Simulation summary

[DFT-PBEsol] Ag6Pd (R-3): density of states within about 0.2 eV of the Fermi energy = 0.289 states/eV per atom, Hill-averaged shear modulus GH = 38.79 GPa, VRH Young's modulus = 105.8 GPa, elastic stiffness constant C11 = 196.6 GPa, elastic stiffness constant C12 = 105.3 GPa, elastic stiffness constant C13 = 88.78 GPa
[AM05] TaB (tantalum monoboride) (Fm-3m), at the lattice parameters of TaC: density of states within about 0.2 eV of the Fermi energy = 0.170 states/eV per atom, average electron speed at the Fermi level = 6.862 10⁵ m/s, Hill-averaged shear modulus GH = 217.9 GPa, VRH Young's modulus = 546.2 GPa, elastic stiffness constant C11 = 853.8 GPa, elastic stiffness constant C12 = 126.9 GPa
[BLYP] SiC (silicon carbide) (P-4m2), biaxially strained by +1% in the (001) plane, cell otherwise fixed: density of states within about 0.2 eV of the Fermi energy = 0.280 states/eV per atom
[DFT (LDA)] Fe6CoPt2Rh (P4mm): density of states within about 0.2 eV of the Fermi energy = 1.017 states/eV per atom, spin polarization around the Fermi energy = -14.70 %, highest spin magnetic moment among all atomic sites = 2.873 μ_B